| crystal | symmetry | system | theory | area fraction of {1 1 10} facets in the Wulff shape [%] |
|---|---|---|---|---|
| Hg4CdTeS4 | I-4m2 | face: (1 1 10) | r²SCAN+rVV10 | 24.5 |